DFT results

formula, symmetry, case, theory, remark, result
periclase (MgO), -, "Os_Mg defect, ground-state configuration in each charge state", r2SCAN, the supercell may bias an open shell's anisotropy; not checked against measurements, "minimum dE_f/dε over defect orientations for biaxial tensile strain in the (001) plane, q = +2, EF at the VBM -94 meV/%; largest (most positive) strain derivative of the formation energy among defect orientations, (001) biaxial tension, charge state +2, Fermi level at the valence band maximum -75 meV/%; dE_f/dε for uniaxial stress ∥ [110] (ε > 0 in tension, q = +2, EF = E_VBM, min. over orientations) -44 meV/%; max ∂E_form/∂ε for [110] uniaxial stress, tension positive, maximum taken over orientations, charge state q = +2, εF = VBM -36 meV/%"
diamond cubic Si, Fd-3m, "N on Si's site next to a vacancy of Si, charge 0, spin 1/2, about Cs symmetry", HSE06, -, sum of N atomic spin populations 0.01 electrons; sum of Si atomic spin populations 0.99 electrons
gas-phase dissociative ionization e⁻ + AlMe(iPr) → AlMe⁺ + iPr + 2 e⁻, -, -, r2SCAN-D4//ωB97X-D3(BJ), not checked against measurements, thermochemical threshold at 0 K 9.04 eV
the reaction cyclo[C(CH2CH3)(SiH)CHCHCHCH]* → (EtCp)* + SiH* on Ni/Si-terminated NiSi(111), -, -, harmonic transition-state theory on r2SCAN+rVV10//rev-vdW-DF2, the same calculation in rev-vdW-DF2 missed its lab check on barriers, "lg(k_rev/s⁻¹) at 300 °C, site-normalised, unit coverages -2.4"